Calculated properties

At the r2SCAN on r2SCAN+rVV10 geometries level, a surface Zn atom (bonded to 3 O, and to O of the adsorbate; 1.4 Å below the adsorbate-free surface's top heavy atom) beside the adsorbed product of the step OH* + CF3COOH → O2CCF3* + H2O on hydroxylated wurtzite ZnO(0001), with 5.6 bridging OH per nm² (coverage 0.92 per nm²) (remark: the slab has an unscreened polarization field; the product may have lower forms) shows a Bader charge on Zn in the ground state of 1.29 e and an atoms-in-molecules (AIM) charge on Zn with the core vacancy present and its charge counted of 1.89 e.